Computed values

At the B3LYP-D4/C-PCM level, the cleavage of the Si–Br bond in SiH2(SiH3)–Br (a cluster model of halogen-etched silicon) by HF in aqueous solution (3 further explicit waters, etchant at 1 mol/L, associative path) (remark: this method missed its lab check; rough, as its top isn't a saddle) shows an increase in Gibbs energy at 25 °C across the pair of points setting the barrier in ωB97M-V of 25.4 kJ/mol.

At the B3LYP-D4/C-PCM level, the aqueous cleavage of the Ge-H bond of GeH(SiH3)2-H (a cluster model of SiGe) by water (3 further explicit waters, in pure water, direct path with no adduct) (remark: this method missed its lab check; ωB97M-V's barriers for Ge and SiGe are far above those from measured etch rates) shows an increase in Gibbs energy at 25 °C across the pair of points setting the barrier in ωB97M-V of 190.1 kJ/mol.

According to B3LYP-D4/C-PCM, the aqueous cleavage of the Si-O bond of Si(OPO(OH)2)(OSiH3)2-OSiH3 (a cluster model of SiO2) by HF (3 further explicit waters, etchant at 1 mol/L, associative path) (remark: this method missed its lab check) has an increase in Gibbs energy at 25 °C across the pair of points setting the barrier in ωB97M-V of 50.3 kJ/mol.

According to B3LYP-D4/C-PCM, the aqueous cleavage of the Zn-O bond of Zn(OH)(H2O)2-OSn(OH)3 (a cluster model of an oxide of In, Ga, Zn or Sn, such as IGZO or ITO) by water (3 further explicit waters, in pure water, hydrolysis) (remark: this method missed its lab check; the metal has fewer neighbors than in many solids, so may react far more easily than its film; the metal may hold too few waters; ωB97M-V's barriers on metals are below measured ones; forms with a further bridge, which can be much lower, were left out) has an increase in Gibbs energy at 25 °C across the pair of points setting the barrier in ωB97M-V of 32.6 kJ/mol.